DFT results

r²SCAN+U gives FeZrO4 (#13) a formation energy per atom of -2.51 eV per atom. r²SCAN predicts that BaB3C2N (#63) has a formation energy per atom of -0.64 eV per atom. r²SCAN predicts that Os3CuAl6 (P4/mmm) has a formation energy per atom of -0.54 eV per atom. r²SCAN+U predicts that Au5VO4 (I-4) has a formation energy per atom of -0.63 eV per atom. r²SCAN predicts that Ba2PdMoTe4 (#1) has a formation energy per atom of -1.17 eV per atom. r²SCAN+rVV10 predicts that Hf3Te5 (#12) has a formation energy per atom of -0.89 eV per atom. r²SCAN predicts that LiCa2Mn2P3 (#63) has a formation energy per atom of -1.00 eV per atom. r²SCAN gives InIrO (#147) a formation energy per atom of -0.89 eV per atom. r²SCAN predicts that Cs3Fe2Br9 (R-3c) has a formation energy per atom of -1.35 eV per atom. r²SCANh gives magnesium thioaluminate (MgAl2S4) (#166) a formation energy per atom of -1.40 eV per atom. r²SCAN gives cubic cesium triiodogermanate a formation energy per atom of -0.92 eV per atom. r²SCAN gives Pd4SnH2 (C2) a formation energy per atom of -0.30 eV per atom. r²SCAN+rVV10 gives Sc3MgPtP5 (#156) a formation energy per atom of -1.24 eV per atom. r²SCAN gives Mn4Pt2Zn2C (#123) a formation energy per atom of -0.32 eV per atom. r²SCAN gives MnCoGe2 (#12) a formation energy per atom of -0.07 eV per atom. r²SCAN gives BaNi3Se4 (#7) a formation energy per atom of -0.80 eV per atom.